Simulation summary

Li2Ga7 [Cm, No. 8]
functional: r2SCAN meta-GGA
remark: without LO-TO splitting
highest zone-center phonon: 381 cm⁻¹